Simulation summary

At the DFT-LDA level, Br2Mn (No. 12) shows a net magnetic moment μ of 0.00 Bohr magnetons per atom.
According to r2SCAN meta-GGA, Ta3TiMn8Ga4 (Pm-3m) (remark: doubtful) has a net magnetic moment μ of 1.23 Bohr magnetons per atom.
According to GGA-PBEsol, AgCuNi4 (No. 38) has a net magnetic moment μ of 0.30 Bohr magnetons per atom.
According to AM05, RuPtAgAl (F-43m) has a net magnetic moment μ of 0.17 Bohr magnetons per atom.
At the DFT-LDA level, Pt2FeCo (Imm2) shows a net magnetic moment μ of 1.33 Bohr magnetons per atom.
According to HSE06 hybrid DFT, CrLi2O4Rb (No. 121) (AFM stacking of FM (110) layers) has a net magnetic moment μ of 0.00 Bohr magnetons per atom.
At the r2SCAN meta-GGA level, CoFeGa (No. 156) (lattice fixed to that of FeCoAl) shows a net magnetic moment μ of 1.11 Bohr magnetons per atom.
At the BEEF-vdW level, Co4Nb2Si3 (No. 164) (lattice fixed to that of Nb2Co4Al3) shows a net magnetic moment μ of 0.44 Bohr magnetons per atom.